Simulation summary

Within HSE06 on r2SCAN geometries, an O atom (bonded to 2 In and 2 Zn; 3.15 Å from the defect) at an O vacancy (charge +2; the missing O was bonded to 3 In and 1 Zn; nearest metals In at 2.2 Å, In at 2.4 Å, Zn at 2.5 Å, In at 2.5 Å and Zn at 3.1 Å) in amorphous InGaZnO4 (remark: such values missed their lab check; a learned potential made the glass; the sign means little, as η is near 1) is found to have a quadrupole coupling C_Q of ¹⁷O of 3.98 MHz.
Within RPA@PBEsol//r2SCAN+rVV10, HfCl4 on α-cristobalite SiO2(101) with 4.9 F/nm² (coverage 0.61 per nm², intact) (remark: not checked against measurements) is found to have an adsorption energy (negative if bound) of -0.30 eV.
The reaction [C4H4N]* + MoCl5 → Cl* + [C4H4N]MoCl4 at a full inhibitor layer of pyrrole (bound by pyrrole + OH* → C4H4N* + H2O; 2.7 per nm²), less one molecule per cell, on amorphous Al2O3 with 7.2 OH/nm² (1.11 nm² cell, gas at 10 Pa) was studied in transition-state theory on rev-vdW-DF2//r2SCAN+rVV10 (remark: not checked against measurements; from a constrained structure, not a true saddle; in the adsorbed product the ligand only bridges to the surface; one patch of a glass that a learned potential made; the slab has a lower form; with estimated vibrations), where its log10 of the reverse rate constant in s⁻¹ (400 °C) equals 11.5.
Within r2SCAN+rVV10 on r2SCAN geometries, an isolated Mo atom dissolved in a-SiOC (9% C, no H) (mean over cells' lowest sites) (remark: not checked against measurements; the glass is a bond-switching model; inside a band) is found to have a transition level above valence band (+3/+2) of -0.06 eV.
Within DD-r2SCAN, a vacancy of O next to a vacancy of O in HfO2 (space group Pca21) (in its lowest form at each charge) (remark: its two charges lie on unlike sites or axes; not checked against measurements) is found to have a transition level above valence band (+1/0) of 4.41 eV, a pressure coefficient of the transition level's height above the valence band (+1/0) of -9 meV/GPa and a pressure coefficient of the transition level's depth below the conduction band (+1/0) of 20 meV/GPa.
Within CCSD(T) with measured sublimation enthalpies, the reaction Ir(CH2CHCHCH2)Cp(g) + 3 CH3OH(g) → Ir(s) + 9/2 C2H2(g) + 3 CO(g) + 7 H2(g) is found to have a reaction enthalpy at 298 K of 10.95 eV.
An O atom (in O4Ru; bonded to Ru, and to 3 Mo of the surface; one of 2 alike) of reacted RuO4 (split into O3Ru (on Mo) and O (on Mo)) on Mo(110) with one threefold-site O atom per two top-layer Mo atoms (2×1 periodicity) (coverage 0.89 per nm²) was studied in RPBE ΔSCF on r2SCAN+rVV10 geometries (remark: not checked against measurements; other products may be lower), where its core-level O 1s binding-energy shift (relative to O bonded to Ru in gaseous RuO4, after adding the adsorbate-free surface's work function) equals -4.02 eV.
Within HSE06 on r2SCAN geometries, a Zn atom (bonded to 4 O; 2.75 Å from the defect) at an O vacancy (charge 0; the missing O was bonded to 3 Ga; nearest metals Ga at 1.6 Å, Ga at 1.8 Å, Ga at 2.4 Å, Zn at 2.7 Å and Ga at 3.5 Å) in amorphous phase of In-Ga-Zn-O with 1:2:1 cation stoichiometry (remark: such values missed their lab check; a learned potential made the glass) is found to have a quadrupole coupling C_Q of ⁶⁷Zn of 33.0 MHz.